Calculated properties

formula, case, functional, remark, result
vacuum-separated HfO₂ (112) slab containing 8 cation planes and constructed from the tetragonal structure (space group P42/nmc), "orientation given for a 3.6 × 3.6 × 5.2 Å bulk cell, each surface carrying 1 adsorbed HF per 36 Å²", one-shot HSE06 on r2SCAN+rVV10 orbitals and geometries, not checked against measurements; it may have no barrier to the lower form; only metastable, "surface energy (mean of both faces, relative to the crystal and free HF at 0 K) 0.35 J/m2; energy relative to the bulk monoclinic (P21/c) phase and free HF at 0 K 253.7 meV per cation; energy change from the bare film (per HF taken up, negative if favorable) -3.057 eV"
free-standing (100) slab of antipolar orthorhombic (Pbca) ZrO₂ with 6 cation layers, "Miller indices referred to a 10.1 × 5.3 × 5.1 Å cell, under +3% biaxial strain, clean surfaces", PBEsol on r2SCAN+rVV10 geometries, not checked against measurements; it may have no barrier to the lower form; only metastable, "surface energy (mean of both faces, relative to the equally strained crystal) 1.53 J/m2; energy relative to the bulk monoclinic (P21/c) phase without strain 576.3 meV per cation; magnitude of the difference between its faces' vacuum levels 0.00 eV"